We ran GGA-PBEsol on RhMoZrHf (F-43m) (remark: without LO-TO splitting) and found that its top zone-centre optical mode is 197 cm⁻¹.
We ran MACE-MPA-0 (machine-learned potential) on CuIrSc<sub>2</sub> (Fm-3m) (+1.6% (110) biaxial strain) and found that its cell volume per atom is 17.3 Å^3/atom.
We ran r²SCAN on MgZn3Si2S8 (R-3m) and found that its CBM effective mass is 0.21 m₀.
We ran r²SCAN on Zr2SnS6 (C2/m) and found that its CBM effective mass is 0.62 m₀.
When AlZnFe<sub>3</sub>Ca (P2/m) is calculated with PBEsol+SOC, the net spin moment is 1.02 Bohr magnetons per atom.
We ran GGA-PBEsol on ordered CdSiP<sub>0.5</sub>Sb<sub>0.5</sub>As (C2) (+2% axial strain in the [010] direction) and found that its lowest Γ-point phonon frequency excluding acoustic modes (imaginary reported as negative) is 44.72 cm⁻¹.
When Mg2Zn2CdO5 (Cm) is calculated with LDA, the formation energy per atom is -1.95 eV/atom.
We ran HSE on AlGa<sub>5</sub>Sb<sub>6</sub> (C222) and found that its cell volume per atom is 29.0 Å^3/atom.